{"formula": "triclinic C15H15NO8", "sg": "P-1", "case": "chlorine replacing oxygen (Cl_{O}), Wyckoff 2i, x = 0.24, y = 0.18, z = 0.46, at equilibrium with the decomposition phases", "xc": "r2SCAN+rVV10 with HSE06 band edges", "formation energy at the VBM for charge state +1 [eV]": 0.16}
{"formula": "SnF4", "sg": "I4/mmm", "case": "Sb on Sn's site, in the growth that favours it most", "xc": "r2SCAN+rVV10 with HSE06 band edges", "formation energy at the VBM for charge state 0 [eV]": 1.43}
{"formula": "trigonal AlGaN2", "sg": "P3m1", "case": "aluminum self-interstitial (Al_{i}), in the growth limit that most favours this defect", "xc": "r2SCAN with HSE06 band edges", "remark": "further charges may be stable", "formation energy at the VBM for charge state +2 [eV]": 3.06, "formation energy at the VBM for charge state +1 [eV]": 5.28}
{"formula": "hexagonal GaSr3N3", "sg": "P6_3/m", "case": "gallium self-interstitial (Ga_{i}), in the growth limit that most favours this defect", "xc": "r2SCAN with HSE06 band edges", "remark": "further charges may be stable", "formation energy at the VBM for charge state +3 [eV]": 0.63}
{"formula": "orthorhombic GaMg2SbN4", "sg": "Pmn2_1", "case": "iron replacing magnesium (Fe_{Mg}), reservoirs: phases into which the host would decompose", "xc": "r2SCAN with HSE06 band edges", "formation energy at the VBM for charge state +3 [eV]": -0.69, "formation energy at the VBM for charge state +2 [eV]": -1.03, "formation energy at the VBM for charge state +1 [eV]": -0.88}
{"formula": "monoclinic NbAlSr4O8", "sg": "P2_1/c", "case": "titanium replacing niobium (Ti_{Nb}), in the growth limit that most favours this defect", "xc": "r2SCAN with HSE06 band edges", "formation energy at the VBM for charge state 0 [eV]": 1.31, "formation energy at the VBM for charge state -1 [eV]": 2.16}
{"formula": "orthorhombic GaInN2", "sg": "Pmc2_1", "case": "iron replacing gallium (Fe_{Ga}), reservoirs: phases into which the host would decompose", "xc": "r2SCAN with HSE06 band edges", "formation energy at the VBM for charge state +3 [eV]": -0.40, "formation energy at the VBM for charge state +2 [eV]": -0.42, "formation energy at the VBM for charge state +1 [eV]": -0.18}
{"formula": "cubic GaIn3P4", "sg": "P-43m", "case": "indium self-interstitial (In_{i}), in the growth limit that most favours this defect", "xc": "r2SCAN with HSE06 band edges", "formation energy at the VBM for charge state +3 [eV]": 0.72, "formation energy at the VBM for charge state +2 [eV]": 1.07, "formation energy at the VBM for charge state +1 [eV]": 1.70, "formation energy at the VBM for charge state 0 [eV]": 3.26}
{"formula": "BaZnP2O7", "sg": "P-1", "case": "interstitial Ba, in the growth that favours it most", "xc": "r2SCAN with HSE06 band edges", "remark": "further charges may be stable", "formation energy at the VBM for charge state +2 [eV]": -1.22, "formation energy at the VBM for charge state +1 [eV]": 2.15, "formation energy at the VBM for charge state 0 [eV]": 6.61}
{"formula": "rhombohedral ErKO2", "sg": "R-3m", "case": "carbon replacing oxygen (C_{O}), in the growth limit that most favours this defect", "xc": "r2SCAN with HSE06 band edges", "remark": "further charges may be stable", "formation energy at the VBM for charge state +2 [eV]": 0.36}
{"formula": "orthorhombic yttrium orthoscandate", "sg": "Pnma", "case": "manganese replacing scandium (Mn_{Sc}), in the growth limit that most favours this defect", "xc": "r2SCAN with HSE06 band edges", "remark": "further charges may be stable", "formation energy at the VBM for charge state 0 [eV]": 0.37}
{"formula": "tetragonal MoIn2O6", "sg": "P4_2/mnm", "case": "niobium replacing molybdenum (Nb_{Mo}), in the growth limit that most favours this defect", "xc": "r2SCAN with HSE06 band edges", "formation energy at the VBM for charge state 0 [eV]": 1.39, "formation energy at the VBM for charge state -1 [eV]": 2.19}
{"formula": "BaAgSeF", "sg": "P4/nmm", "case": "Nd on Ag's site, in the growth that favours it most", "xc": "r2SCAN with HSE06 band edges", "formation energy at the VBM for charge state +2 [eV]": 0.41}
{"formula": "zircon-type yttrium vanadate", "case": "yttrium-on-vanadium antisite defect (Y_{V}), in the growth limit that most favours this defect", "xc": "r2SCAN with HSE06 band edges", "formation energy at the VBM for charge state +4 [eV]": 0.11, "formation energy at the VBM for charge state +3 [eV]": 0.88, "formation energy at the VBM for charge state +2 [eV]": 1.50, "formation energy at the VBM for charge state +1 [eV]": 3.04, "formation energy at the VBM for charge state -2 [eV]": 9.27}
{"formula": "orthorhombic indium sesquioxide", "sg": "Pbcn", "case": "tin replacing indium (Sn_{In}), in the growth limit that most favours this defect", "xc": "r2SCAN with HSE06 band edges", "remark": "further charges may be stable; Its formation energy is below zero at every Fermi level, so either the crystal takes up this defect in bulk, or a competing phase that would limit it isn't listed", "formation energy at the VBM for charge state +1 [eV]": -2.98, "formation energy at the VBM for charge state 0 [eV]": -0.52}
{"formula": "monoclinic lutetium orthoniobate", "sg": "P2/c", "case": "chlorine replacing oxygen (Cl_{O}), Wyckoff site 4g, x = 0.25, y = 0.07, z = 0.59, growth conditions minimizing the defect's E_form", "xc": "r2SCAN with HSE06 band edges", "remark": "further charges may be stable", "formation energy at the VBM for charge state +1 [eV]": -1.49}